* BaCd2 (P6/mmm): PET-OMAD-S (machine-learned potential) lowest zone-centre optic mode frequency (negative when imaginary) 76.66 1/cm
* BaW2O6 (P-31m): PET-OMAD-S (machine-learned potential) lowest zone-centre optic mode frequency (negative when imaginary) 69.23 1/cm
* TlVN2 (Fd-3m): B3LYP lowest zone-centre optic mode frequency (negative when imaginary) -93.97 1/cm
* MgAu2SiS2Se2 (C2): PET-MAD-S 1.6 (machine-learned potential) lowest zone-centre optic mode frequency (negative when imaginary) 42.25 1/cm
* TiVAs (P-62m): MACE-MPA-0 (machine-learned potential) lowest zone-centre optic mode frequency (negative when imaginary) 121.8 1/cm
* Ti5Co6Cu (Immm): MACE-MPA-0 (machine-learned potential) lowest zone-centre optic mode frequency (negative when imaginary) 109.8 1/cm
* NiCo6Pt (P-6m2): LDA lowest zone-centre optic mode frequency (negative when imaginary) 110.7 1/cm
* CuHg2GaTe4 (I-4): MACE-MPA-0 (machine-learned potential) lowest zone-centre optic mode frequency (negative when imaginary) 30.08 1/cm
* MnCo7 (P-6m2): r²SCAN (remark: doubtful) lowest zone-centre optic mode frequency (negative when imaginary) 62.11 1/cm
* La2AgSi (Fm-3m): SG4 lowest zone-centre optic mode frequency (negative when imaginary) 76.03 1/cm
* PbZrN2 (R-3m): HISS lowest zone-centre optic mode frequency (negative when imaginary) -138.1 1/cm
* TaPt7 (Fm-3m): PET-MAD-S 1.6 (machine-learned potential) lowest zone-centre optic mode frequency (negative when imaginary) 53.77 1/cm
* CoNi3Cu2 (P-3m1): PBEsol lowest zone-centre optic mode frequency (negative when imaginary) 114.5 1/cm
* NaPbHfNbO6 (F-43m): SevenNet-l3i5+D3(BJ) (machine-learned potential) lowest zone-centre optic mode frequency (negative when imaginary) -139.0 1/cm
* CaScTl6 (P4/mmm): PET-OMat-S (machine-learned potential) lowest zone-centre optic mode frequency (negative when imaginary) 35.72 1/cm
* C22F14 (perfluoropentacene) (C2/m), 8 GPa: r2SCAN+D3(BJ) lowest zone-centre optic mode frequency (negative when imaginary) 38.29 1/cm
* NpIr2Si2 (P4/nmm), [001] axis strained uniaxially by +2.25%: PET-OMat-S (machine-learned potential) (remark: not the ground state) lowest zone-centre optic mode frequency (negative when imaginary) 61.88 1/cm
* KHfS2 (R-3m): LDA lowest zone-centre optic mode frequency (negative when imaginary) 120.6 1/cm
* TiCu2Al (P4/mmm): PET-OMat-S (machine-learned potential) lowest zone-centre optic mode frequency (negative when imaginary) 143.2 1/cm
* Hf3RhMn2Al3 (P-62m): PBEsol lowest zone-centre optic mode frequency (negative when imaginary) 101.0 1/cm
* HgBe2Te3 (Imm2): PET-OMAD-S (machine-learned potential) lowest zone-centre optic mode frequency (negative when imaginary) 39.50 1/cm
* ordered Si0.5Ge0.5 (P-6m2), -1.5% equibiaxial strain in (10-10): PET-MAD-S 1.6 (machine-learned potential) lowest zone-centre optic mode frequency (negative when imaginary) 64.32 1/cm
* ordered Ba0.5Sr0.5O (P-6m2), [11-20] axis strained uniaxially by +2%: PBEsol lowest zone-centre optic mode frequency (negative when imaginary) 96.01 1/cm, orientationally averaged electronic relative permittivity εr,∞ 4.364, polarization-averaged long-wavelength refractive index 2.089
* MgPb4SSe4 (I4/m): PET-OMAD-S (machine-learned potential) lowest zone-centre optic mode frequency (negative when imaginary) -139.3 1/cm
* Ru3Sn4 (R-3m): SevenNet-l3i5 (machine-learned potential) lowest zone-centre optic mode frequency (negative when imaginary) 49.96 1/cm
* RbPbBi (P63mc): N12 lowest zone-centre optic mode frequency (negative when imaginary) 22.04 1/cm
* TiVHf2S8 (P-3m1): rVV10 lowest zone-centre optic mode frequency (negative when imaginary) -156.5 1/cm
* MgCeNi2P2 (P-3m1): r²SCAN lowest zone-centre optic mode frequency (negative when imaginary) 74.97 1/cm
* FeNiCu2 (I-4m2): PBEsol lowest zone-centre optic mode frequency (negative when imaginary) 195.6 1/cm
* kotulskite (palladium monotelluride), +2.25% shear, axes [1-100] and [0001]: PBEsol lowest zone-centre optic mode frequency (negative when imaginary) 76.97 1/cm
* CuAs2O6 (P-1): SevenNet-l3i5 (machine-learned potential) lowest zone-centre optic mode frequency (negative when imaginary) 111.9 1/cm
* In4Al3P6As (R3m): PET-OMat-S (machine-learned potential) lowest zone-centre optic mode frequency (negative when imaginary) 33.89 1/cm